Computed values

Compound & Symmetry & Case & Functional & Remark & Enthalpy of formation [eV/atom] \\
\hline
F$_{2}$O$_{6}$ScSe$_{2}$Y & Pm & - & r2SCAN meta-GGA & - & -2.54 \\
Ba$_{3}$Bi$_{4}$Sc$_{2}$ & C2/m & - & GGA-PBEsol & - & -0.82 \\
Co$_{2}$GaGe & Fm$\bar{3}$m & - & GGA-PBEsol & - & -0.23 \\
Cu$_{2}$PdSn$_{4}$ & R$\bar{3}$m & - & r2SCAN meta-GGA & - & -0.10 \\
Sc4GeAs2Se & P2/m & - & r2SCAN+SOC & doubtful: it includes the strain energy of another functional's geometry & -1.53 \\
ordered In$_{0.2}$Al$_{0.8}$As$_{0.6}$Sb$_{0.4}$ & Cm & - & GGA-PBEsol & - & -0.26 \\
Hf4Zr2S3 & P-1 & - & AM05 & doubtful: it includes the strain energy of another functional's geometry & -1.05 \\
2H-barium nickelate & - & - & r2SCAN meta-GGA & - & -1.96 \\
NiTi$_{2}$W & P4/mmm & - & HSE06 hybrid DFT & doubtful: it includes the strain energy of another functional's geometry & -0.15 \\
Au6InBi5 & R32 & - & r2SCAN meta-GGA & - & -0.05 \\
SrGaSiH & P3m1 & - & LAK & doubtful: it includes the strain energy of another functional's geometry & -0.46 \\
Cs2AgBiI2Br4 & I4/mmm & - & r2SCAN meta-GGA & - & -1.32 \\
HfTaV2S8 & P2/m & sheet, 1 layer & rev-vdW-DF2 & - & -1.12 \\
ordered W$_{0.4}$Mo$_{0.6}$S$_{1.8}$Se$_{0.2}$ & Cm & 2D form, 1 monolayer & HSE06+D3(BJ) & doubtful: it includes the strain energy of another functional's geometry & -0.87 \\
ordered Al$_{0.6}$Ga$_{0.4}$P & Imm2 & - & MACE-MPA-0 (machine-learned potential) & - & -0.55 \\
Ni$_{3}$Se$_{4}$Te$_{2}$ & C2/m & - & DFT-LDA & doubtful: it includes the strain energy of another functional's geometry & -0.22 \\